1. gaseous AlMe3(py), name: trimethyl(pyridine)aluminium: ωB97M-V//ωB97X-D3(BJ) C 2p share of the extra electron's orbital in the relaxed anion 73 %, N 2p share of the extra electron's orbital in the relaxed anion 24 %, root-mean-square radius of the extra electron's orbital in the relaxed anion 2.0 Å
2. gaseous c-C5HF7, name: 1,3,3,4,4,5,5-heptafluorocyclopentene: ωB97M-V//ωB97X-D3(BJ) C 2p share of the extra electron's orbital in the relaxed anion 77 %, F 2p share of the extra electron's orbital in the relaxed anion 11 %, C 2s share of the extra electron's orbital in the relaxed anion 6 %, root-mean-square radius of the extra electron's orbital in the relaxed anion 1.7 Å
3. gaseous BH3(py), name: trihydrido(pyridine)boron: ωB97M-V//ωB97X-D3(BJ) C 2p share of the extra electron's orbital in the relaxed anion 70 %, N 2p share of the extra electron's orbital in the relaxed anion 24 %, root-mean-square radius of the extra electron's orbital in the relaxed anion 2.1 Å
4. gaseous Ni(CO)2(py), name: dicarbonyl(pyridine)nickel: ωB97M-V//ωB97X-D3(BJ) C 2p share of the extra electron's orbital in the relaxed anion 69 %, N 2p share of the extra electron's orbital in the relaxed anion 24 %, share of the extra electron's orbital in the relaxed anion that lies outside the free atoms' occupied shells 5 %, root-mean-square radius of the extra electron's orbital in the relaxed anion 2.3 Å
5. gaseous Ni(CO)3(PMe3), name: tricarbonyl(trimethylphosphine)nickel: ωB97M-V//ωB97X-D3(BJ) (remark: the ion is at best metastable) C 2p share of the extra electron's orbital in the relaxed anion 58 %, O 2p share of the extra electron's orbital in the relaxed anion 25 %, share of the extra electron's orbital in the relaxed anion that lies outside the free atoms' occupied shells 11 %, root-mean-square radius of the extra electron's orbital in the relaxed anion 2.4 Å
6. gaseous Mo(CO)4(NMe3), name: tetracarbonyl(trimethylamine)molybdenum: ωB97M-V//ωB97X-D3(BJ) C 2p share of the extra electron's orbital in the relaxed anion 41 %, Mo 4d share of the extra electron's orbital in the relaxed anion 24 %, O 2p share of the extra electron's orbital in the relaxed anion 16 %, Mo 5s share of the extra electron's orbital in the relaxed anion 5 %, C 2s share of the extra electron's orbital in the relaxed anion 5 %, share of the extra electron's orbital in the relaxed anion that lies outside the free atoms' occupied shells 9 %
7. gaseous Cr(CO)4, name: tetracarbonylchromium: ωB97M-V//ωB97X-D3(BJ) C 2p share of the extra electron's orbital in the relaxed anion 36 %, Cr 3d share of the extra electron's orbital in the relaxed anion 28 %, O 2p share of the extra electron's orbital in the relaxed anion 14 %, Cr 4s share of the extra electron's orbital in the relaxed anion 13 %, share of the extra electron's orbital in the relaxed anion that lies outside the free atoms' occupied shells 6 %, root-mean-square radius of the extra electron's orbital in the relaxed anion 2.0 Å
8. gaseous Ni(CO)(PF3), name: carbonyl(trifluorophosphine)nickel: ωB97M-V//ωB97X-D3(BJ) C 2p share of the extra electron's orbital in the relaxed anion 34 %, P 3p share of the extra electron's orbital in the relaxed anion 26 %, O 2p share of the extra electron's orbital in the relaxed anion 11 %, F 2p share of the extra electron's orbital in the relaxed anion 4 %, share of the extra electron's orbital in the relaxed anion that lies outside the free atoms' occupied shells 19 %, root-mean-square radius of the extra electron's orbital in the relaxed anion 2.3 Å